First-principles data

- orthorhombic thorium ruthenium boride (ThRu2B2) [Fddd], neutral thorium vacancy (V_Th), 30 atoms per supercell: PBEsol density of states within about 0.4 eV of the Fermi level 0.383 states/eV per atom
- CrB-type YbSi, neutral ytterbium vacancy (V_Yb), 32 atoms per supercell: r2SCAN (remark: doubtful: the average over energy may be far from the value at the Fermi level itself, and can even change the other way) density of states within about 0.4 eV of the Fermi level 5.912 states/eV per atom
- tetragonal barium gallium bismuth oxide (Ba6GaBiO2) [P4/mmm]: r2SCAN+rVV10 density of states within about 0.4 eV of the Fermi level 0.388 states/eV per atom
- triclinic NbWS3Se [P1]: rVV10 density of states within about 0.4 eV of the Fermi level 0.498 states/eV per atom
- trigonal cesium barium hafnium sulfide (Cs2BaHfS4) [P-3m1], barium-site potassium (K_Ba), substituted fraction x = 1/4: PBE density of states within about 0.4 eV of the Fermi level 0.809 states/eV per atom
- rhombohedral vanadium bismuth antimonide (V6BiSb3) [R3m]: SCAN density of states within about 0.4 eV of the Fermi level 0.759 states/eV per atom
- orthorhombic thorium antimonide (ThSb2) [Cmme], antimony-site lead (Pb_Sb) (5-fold site), doped at 1 in 16, biaxially strained by +1.5% in the (110) plane: r2SCAN (remark: doubtful) density of states within about 0.4 eV of the Fermi level 0.473 states/eV per atom
- FeB-type HfSi, neutral silicon vacancy (V_Si), 32 atoms per supercell: PBE density of states within about 0.4 eV of the Fermi level 0.413 states/eV per atom
- tetragonal Nb-W-Mo compound Nb2W2Mo [I4/mmm], neutral tungsten-on-molybdenum antisite (W_Mo), 25 atoms per supercell: LDA density of states within about 0.4 eV of the Fermi level 0.513 states/eV per atom
- rhombohedral titanium molybdenum carbide (TiMoC2) [R-3m], neutral titanium-on-molybdenum antisite (Ti_Mo), 28 atoms per supercell: PBE density of states within about 0.4 eV of the Fermi level 0.363 states/eV per atom
- Co2Cu [P-3m1], Zn substituting for Co, 1 in 18: PBEsol density of states within about 0.4 eV of the Fermi level 0.845 states/eV per atom, spin polarisation near the Fermi level -57.49 %, net spin moment of the cell 26.76 μB, largest spin moment on one atom 1.641 μB
- gray antimony (Sb), lead substitutional (Pb_Sb), biaxial ε_∥ = -1% on (0001), 6.25% Pb: PBE density of states within about 0.4 eV of the Fermi level 0.264 states/eV per atom